corundum (aluminum oxide), Zr_Al-Hᵢ associate, charge -2, C3 symmetry; RPBE at r²SCAN's lattice; d(H–Al) at the defect 1.632 Å
an interstitial O2 molecule in amorphous In-Ga-Zn oxide (In:Ga:Zn = 1:4:1), charge -1, as a superoxide ion, with O bonded to Ga at 2.17 Å, In at 2.56 Å, and O bonded to Ga at 2.05 Å; DFT (r2SCAN) (remark: a learned potential made the glass); oxygen–oxygen bond length 1.324 Å; highest harmonic vibrational frequency of the defect atoms (host fixed) 1186 cm^-1; ⟨q_Bader⟩ of those O atoms -0.41 e
InGaZnO₄ (amorphous, low density, 4.75 g/cm³), Ga atom (bonded to 4 O; 3.92 Å from the defect) at interstitial H (charge -1; as H on metal; nearest metals In at 1.9 Å, In at 2.1 Å, In at 2.8 Å, In at 2.8 Å and Zn at 2.9 Å); DFT (r2SCAN) (remark: such values missed their lab check; a learned potential made the glass; the structure isn't a minimum in HSE06; usually not the lowest form at this charge); ⁷¹Ga quadrupolar coupling constant C_Q 17.8 MHz; asymmetry parameter η of the electric field gradient tensor 0.80
5L WS₂ (AbA/BcB/AbA/BcB/AbA), sites lettered from the bottom, anions in capitals; rev-vdW-DF2 (remark: not checked against measurements); ΔV (electrostatic potential averaged over atomic sites, layer 2 − layer 1, counted from the bottom) -51.4 mV; ΔV (electrostatic potential averaged over atomic sites, layer 3 − layer 2, counted from the bottom) 60.0 mV; ΔV (electrostatic potential averaged over atomic sites, layer 4 − layer 3, counted from the bottom) -60.0 mV; ΔV (electrostatic potential averaged over atomic sites, layer 5 − layer 4, counted from the bottom) 51.4 mV
gas-phase Mo(C₆H₆)(CO) fragmentation yielding Mo(CO) and C₆H₆; PBE0-D3(BJ)//ωB97X-D3(BJ) (remark: not checked against measurements); D_0 2.55 eV
clean GaP(001)-2×4 with mixed dimers, reaction GaCl(g) → GaCl* (adsorption of a growth species), 2.36 nm² cell; r²SCAN+rVV10 (remark: a bond of the slab itself opens); change in the cell's outward dipole (with the molecule adsorbed, from the slab before adsorption) -0.52 e Å
polar Pca2₁ ZrO₂ with cation-site fractions of 6.25% La and 6.25% Ta, (001) film at -2% biaxial strain, one quasi-random Zr28La2Ta2O64 cell, single domain, axis 1 the long one and 3 along the polarization as counted from fluorite; r²SCAN+rVV10; clamped-ion contribution to the piezoelectric constant e33 0.69 C/m²; e33 − e33^(0), with e33^(0) the clamped-ion term -1.98 C/m²; clamped-ion elastic stiffness constant c33 435 GPa
an isolated pair of neutral Na and Rh atoms, lowest electronic state found, head-on collision, by centre-of-mass energy; scalar-relativistic r²SCAN (remark: not checked against measurements); distance of closest approach at 1 eV 1.893 Å; distance of closest approach at 3 eV 1.717 Å; distance of closest approach at 10 eV 1.455 Å; distance of closest approach at 30 eV 1.215 Å; distance of closest approach at 100 eV 0.954 Å; distance of closest approach at 300 eV 0.713 Å
single Cu atom on freestanding graphene containing a C monovacancy at 4% biaxial tension; HSE06+rVV10 on r²SCAN+rVV10 geometries (remark: the same calculation in r2SCAN+rVV10 missed its lab check); binding energy at the most stable site, relative to the free atom (positive = bound) 4.68 eV; relative energy of the permeation transition state (reference: isolated atom) -4.14 eV; most favourable site energy, adatom on the perfect sheet taken as zero -4.30 eV; ETS for penetration vs. adatom on the pristine sheet -3.75 eV
silicon (Si), Rh_Si defect, charge 0, spin 1/2, about C3v symmetry, nucleus: Si with 1 Rh at 2.34 Å and 3 Si at 2.34 Å, with the most spin; hybrid DFT (HSE06) (remark: sensitive to the k-mesh; the isotropic part lacks core polarization); isotropic hyperfine constant a(²⁹Si) -91.7 MHz; axial component b of the ²⁹Si hyperfine tensor (A∥ = a + 2b) -28.0 MHz
(2×2)-O/Ru(0001) (0.25 ML, hcp hollow), C atom (bonded to 3 H and N; one of 2 alike) of intact adsorbed SiH3(NMe2), coverage 0.99 per nm²; RPBE ΔSCF on r²SCAN+rVV10 geometries (remark: its lab check passed, but had no case like this; at best metastable, as a reacted form is lower); C 1s core-level binding energy relative to EF (calibrated against one experimental peak) 285.36 eV
Ir(111), with a quarter layer of O in fcc hollows (2×2), Cl atom (in Cl5W; bonded to W, and to Ir of the surface; one of 2 alike) of reacted WCl6 (split into Cl5W (on Ir and O) and Cl (on Ir)), coverage 0.98 per nm²; r²SCAN on r²SCAN+rVV10 geometries (remark: other products may be lower); atoms-in-molecules (AIM) charge on Cl in the ground state -0.45 e; Bader charge of Cl with the core hole (hole charge included) 0.02 e; gain in QTAIM electron population of the adsorbate due to the core hole (exaggerates the charge transfer) 0.71; peak-to-peak variation of the initial-state chlorine 2p3/2 shift among like atoms 0.08 eV
Ta₄N₃ (I4/mmm, tetragonal), diffusion of the Ru_Ta-v_Ta complex, an ordered alloy, rich limits set by the pure elements or spontaneous vacancies, ignoring other compounds; PBEsol on r²SCAN geometries (remark: the same calculation in r2SCAN missed its lab check; diffusion in real samples may be far faster); Ea for diffusion, equilibrium cv, Ta-rich 4.71 eV; Ea for diffusion, equilibrium cv, N-rich 3.70 eV
gas-phase dissociative ionization e⁻ + Sn(OH)(Me-amd) → Sn(OH)⁺ + Me-amd + 2 e⁻, Me-amd: N,N'-dimethylacetamidinato; PBE0-D3(BJ)//ωB97X-D3(BJ) (remark: not checked against measurements); thermochemical onset at 0 K 10.15 eV
gaseous Rh(OMe), name: methoxorhodium; ωB97M-V//ωB97X-D3(BJ); spin degeneracy of the electronic ground state 3
single gas-phase pair of neutral Mg and Bi atoms, lowest electronic state found, relative to the separate atoms; scalar-relativistic PBE0 (remark: not checked against measurements; lacks spin-orbit coupling, which matters here); pair interaction energy at an interatomic distance of 1.6 Å 13.36 eV; pair interaction energy at an interatomic distance of 1.8 Å 6.325 eV; pair interaction energy at an interatomic distance of 2 Å 2.676 eV; pair interaction energy at an interatomic distance of 2.2 Å 0.860 eV; pair interaction energy at an interatomic distance of 2.4 Å 0.066 eV; pair interaction energy at an interatomic distance of 2.6 Å -0.317 eV
indium phosphide (InP) (F-43m, cubic), antimony replacing indium at the intrinsic stacking fault on the (111) plane, charge 0, relative to its site in the bulk; HSE06 on r²SCAN geometries (VASP) (remark: not checked against measurements); E_seg (hexagonal stacking, 0.4 Å from the fault midplane toward the cation face) -0.097 eV; segregation energy E_seg (negative if favourable) in locally hexagonal stacking, 3.0 Å from the fault centre on the anion-face side -0.027 eV
nickel monoaluminide (NiAl) (Pm-3m, cubic), Si_Ni defect; DFT (r2SCAN); Ω_rel (supercell size: 216 sites) 4.6 Å³; distance from the point-defect atom to the closest aluminum atom 2.57 Å; net atomic charge of the Si defect atom from Bader analysis -1.77 e
4H-silicon carbide, Ni_C defect, 4H polytype, quasi-cubic (k) C site, neutral, 1e20 defects/cm³, averaged over directions; HSE06 (partly with r²SCAN force constants) + T-matrix and Boltzmann transport (remark: the same calculation in r2SCAN missed its lab check; from a small supercell, whose images affect the defect strongly); relative decrease in lattice thermal conductivity κL at room temperature 75 %; thermal resistivity increment ΔW (300 K) 6.2 m K/kW
one Ag atom replacing one Si atom 1.4 Å under the Si-terminated (111) face of NiSi₂; rev-vdW-DF2 (remark: this method missed its lab check on pure metals); formation energy of substitutional Ag on the Si site (referenced to the elemental solids) 1.05 eV; segregation energy ΔE_seg referenced to a like site 4.6 Å beneath the surface (negative values favour this site) 0.52 eV
Si–O bond cleavage in SiH(OSiH₃)₂–OSiH₃ (hydrogen silsesquioxane cluster model) by F⁻ in aqueous solution, 3 further explicit waters, etchant at 1 mol/L, associative path; ωB97M-V/C-PCM//B3LYP-D4 (remark: this method missed its lab check); Gibbs free energy of activation ΔG‡ at 25 °C for the greatest climb from the reactants or any previously reached minimum 66.5 kJ mol⁻¹; lg(k/s⁻¹) per bond from Eyring theory at 25 °C and c(etchant) = 1 mol/L 1.1
a 4-atom Ir cluster on W(110), lowest form found, unreacted with the surface; r²SCAN+rVV10 (remark: this method missed its lab check); Eb = [n E_adatom/slab − E_cluster/slab − (n − 1) E_slab]/n 0.19 eV; energy cost of splitting off one atom as an isolated adatom 0.42 eV; formation energy per atom relative to the bulk metal -0.38 eV; energy released per atom on forming the adsorbed cluster from free gas-phase atoms (positive if exothermic) 7.95 eV; dissociation energy into adsorbed 2-atom and 2-atom clusters 0.75 eV
reaction Rh(CH3CH(CH2)CH3)(PF3)2* → Rh(CH3C(CH2)CH3)(PF3)2* + H* on Al/Rh-terminated RhAl(110); rev-vdW-DF2 (remark: further bonds break past the saddle); transition-state C–H bond length for the bond being broken 1.60 Å; TS imaginary mode frequency with a frozen slab (absolute value) 620 cm^-1; net adsorbate charge at the transition state from Bader analysis -0.97 e; ZPE correction to the forward barrier -0.17 eV
H interstitial in amorphous In-Ga-Zn-O (In:Ga:Zn = 1:2:1), mean over samples, Fermi level at the conduction band minimum, against ½H2; DD-PBE0 (remark: a learned potential made the glass; not checked against measurements); formation energy of the energetically most favourable site, charge +1 -0.44 eV; formation energy at the most stable site in charge state -1 (hydride only at charge -1) -0.03 eV
amorphous Si₃N₄ with 4.3 × 10¹⁴ F/cm² and 4.3 × 10¹⁴ NH/cm², butanethiol adsorbed, 1.16 nm² cell, gas at 10 Pa; transition-state theory on optB88-vdW//r²SCAN+rVV10 (remark: not checked against measurements; one patch of a glass that a learned potential made; the slab has a lower form); log10 θeq of the intact molecule at 250 °C, neglecting reactions -5.4
borosilicate glass (Si₃₀B₈O₇₂ model, Si:B = 15:4), reaction B-O + NH3 → B-NH2 + H-O of one molecule with one B-O bond, at one 1.36 Å bond picked as typical, with the attacked B bonded to 3 O, and the leaving O to 1 B and 1 Si at an angle of 125° to the bond; r²SCAN on r²SCAN+rVV10 geometries (remark: not checked against measurements; the glass is a bond-switching model); pre-reactive complex energy relative to the separated reactants (free molecule and empty glass) -0.68 eV
bare m-HfO₂(001) + 5.7 HBr(ads)/nm² in a rearranged geometry, 1.05 nm² cell; r²SCAN+rVV10 (remark: a rebuilt layer, which a real surface needn't reach); E_HOMO of the slab's top half (vs. vacuum level) -7.49 eV; E_CBM − E_vac for the slab's top half -3.28 eV
hexagonal boron nitride, Br_N defect; r²SCAN+rVV10 with HSE06 band edges; zero-phonon line for electron capture in charge state +1 3.36 eV; reorganisation energy λ for electron capture by a centre of charge +1 1.11 eV; mean phonon energy ħω for electron capture at q = +1 72 meV; lower bound on the HR factor for electron capture at charge +1 15.4; classical barrier height Eb for radiationless electron capture at defect charge +1 1.13 eV; emission bandwidth at room temperature for electron capture by a center of charge +1 0.71 eV
dissociation of adsorbed SiCl₂I into SiClI* and Cl* on Si-terminated C54 TiSi₂(111); r²SCAN+rVV10//rev-vdW-DF2 (remark: not checked against measurements); reaction energy E_rxn, non-interacting separate adsorbates 0.09 eV
adsorbed CH₃CHCHC(CH₃)O on Al/Ir-terminated IrAl(110); optB88-vdW//rev-vdW-DF2 (remark: the same calculation in rev-vdW-DF2 missed its lab check on binding energies); harmonic-oscillator adsorption free energy at 10 Pa, 200 °C -0.35 eV; harmonic-oscillator adsorption free energy at 10 Pa, 300 °C -0.03 eV; harmonic-oscillator adsorption free energy at 10 Pa, 400 °C 0.28 eV
Si_ad on Si-terminated LaSi₂(101) (ThSi₂ type), ideal cut; DFT (r2SCAN) (remark: not checked against measurements; its lowest form is Si vacancy plus 2 × Si adatom; another, rearranged cut of this plane is lower; this ideal face wouldn't be stable in equilibrium); effective formation energy at 300 °C relative to the stoichiometric bulk crystal -1.08 eV
HBr adsorbed on Al/Sc-terminated Al3Sc(111); detailed balance with unit sticking on r²SCAN+rVV10//rev-vdW-DF2 (remark: the same calculation in rev-vdW-DF2 missed its lab check on binding energies; some starts fell apart, so it may be short-lived); lg(k_des/s⁻¹) at T = 200 °C 10.1; lg(k_des/s⁻¹) at T = 300 °C 10.8; lg(k_des/s⁻¹) at T = 400 °C 11.2